First-principles data

* monoclinic F6KLi2Rh (C2/c, No. 15): r2SCAN volume per atom 12.8 Å^3/atom
* trigonal Mg3Pd4Sn2 (P-3m1, No. 164): r2SCAN volume per atom 17.1 Å^3/atom